Simulation summary

Within r2SCAN+rVV10, anatase TiO2 with 1 Bi for Ti and 1 Ta for Ti in 16 formula units (lowest arrangement found, stress-free, space group P1) (remark: not checked against measurements) is found to have a mean bond length of Ti of 1.942 Å, an effective coordination number of Ti of 5.7, a mean bond length of Bi of 2.249 Å, an effective coordination number of Bi of 5.8, a mean bond length of Ta of 1.979 Å and an effective coordination number of Ta of 5.9.
Within r2SCAN+rVV10, anatase TiO2 co-doped with 1 Y and 1 Sb on Ti sites per 16 formula units (lowest-energy config. found, stress σ = 0, s.g. C2) (remark: not checked against measurements) is found to have a mean bond length of Ti of 1.947 Å, a shortest bond of Ti of 1.842 Å, an effective coordination number of Ti of 5.8, a largest displacement of Ti from its ideal site of 0.14 Å, a mean bond length of Sb of 1.980 Å and a shortest bond of Sb of 1.974 Å.
a rutile TiO2 supercell (16 formula units) with 1 Zn and 2 Sb substituting for Ti atoms (lowest-energy config. found, stress σ = 0, s.g. P1) was studied in r2SCAN+rVV10 (remark: not checked against measurements; the rutile cell can't hold a distortion that may lower it; its symmetry isn't settled), where its mean bond length of Ti equals 1.954 Å, its shortest bond of Ti equals 1.850 Å, its effective coordination number of Ti equals 5.9, its largest displacement of Ti from its ideal site equals 0.11 Å, its mean bond length of Sb equals 1.972 Å and its shortest bond of Sb equals 1.939 Å.
Within r2SCAN+rVV10, a rutile TiO2 supercell (12 formula units) with 2 Mg and 4 Sb substituting for Ti atoms (lowest arrangement found, stress-free, space group Pmmn) (remark: not checked against measurements) is found to have a mean bond length of Ti of 1.945 Å, a shortest bond of Ti of 1.860 Å, an effective coordination number of Ti of 5.6, a largest displacement of Ti from its ideal site of 0.17 Å, a mean bond length of Sb of 1.984 Å and a shortest bond of Sb of 1.953 Å.